DFT results

formula & symmetry & functional & net magnetic moment [μB/atom] \\
\hline
CaAu2O4 & I41/a & PBE & 0.00 \\
LaLu3S4 & I4/mmm & r2SCAN & 0.00 \\